DFT results

Within HSE06 hybrid DFT, Cd2Zn3Se3Te2 [Cm] is found to have a volume of 27.6 Å³ per atom.